{"formula": "Al3NPSb", "sg": "Cm", "case": "(010) surface, 7.3 Å film", "xc": "GGA-PBEsol", "E_vac − E_VBM [eV]": 5.02}
{"formula": "PtS2", "sg": "P-3m1, #164", "case": "2D sheet, 2 layers thick", "xc": "rSCAN", "E_vac − E_VBM [eV]": 5.82}
{"formula": "ScGe2SbS5", "sg": "P3m1, #156", "case": "2D sheet, 1L", "xc": "revTPSS", "remark": "doubtful", "E_vac − E_VBM [eV]": 5.17}
{"formula": "Al3PAs2", "sg": "I-4m2, #119", "case": "(100) surface plane, slab thickness = 3.9 Å", "xc": "GGA-PBEsol", "E_vac − E_VBM [eV]": 5.88}
{"formula": "GaAl2PAs2", "sg": "P3m1", "case": "(11-20) surface, 4.0 Å film", "xc": "PBE+D3(BJ)", "E_vac − E_VBM [eV]": 5.57}
{"formula": "GeSiO4", "sg": "Cmmm, #65", "case": "(010) surface plane, slab thickness = 12.3 Å", "xc": "GGA-PBEsol", "E_vac − E_VBM [eV]": 7.81}
{"formula": "KScO2", "sg": "R-3m, #166", "case": "(11-20) surface plane, slab thickness = 9.6 Å", "xc": "r²SCAN", "E_vac − E_VBM [eV]": 3.95}
{"formula": "SnS2", "case": "2D sheet", "xc": "PBE+D3(BJ)", "E_vac − E_VBM [eV]": 6.99}
{"formula": "Mo3Se4S2", "case": "2D sheet", "xc": "GGA-PBEsol", "E_vac − E_VBM [eV]": 5.53}
{"formula": "InGaS2", "case": "neutral indium vacancy defect (Vac_In) in a sheet, supercell of 36 atoms", "xc": "HSE06", "remark": "doubtful", "E_vac − E_VBM [eV]": 6.64}
{"formula": "Hf2Zr2S4TeSe3", "case": "sheet", "xc": "GGA-PBE", "E_vac − E_VBM [eV]": 5.52}
{"formula": "PtAsBr", "sg": "P3m1", "case": "sheet, 2 layers", "xc": "GGA-PBE", "remark": "doubtful", "E_vac − E_VBM [eV]": 5.50}